Computed values

formula, case, theory, remark, reaction barrier from the adsorbed state [eV], energy of the transition state with respect to the separated reactants [eV]
TiN(111) surface with 1 ML of NH at the lattice positions of the next N layer, "reaction N-H* + RuCp2 → N-Ru(C5H5)* + CpH (RuCp2 = bis(cyclopentadienyl)ruthenium), 0.93 nm² supercell", r2SCAN+rVV10, this method missed its lab check on barriers, 3.16, 2.50
amorphous HfO₂ with 6.7 OH/nm², "reaction SiMe2(C2H4CF3)(NMe2) → SiMe2(C2H4CF3)* + NMe2* (SiMe2(C2H4CF3)(NMe2) = (dimethylamino)dimethyl(3,3,3-trifluoropropyl)silane), 1.19 nm² supercell", optB88-vdW//r2SCAN+rVV10, r2SCAN+rVV10 missed its lab check on barriers; one patch of a glass that a learned potential made; other bonds change too; the saddle covers only part of the step, 0.89, -0.54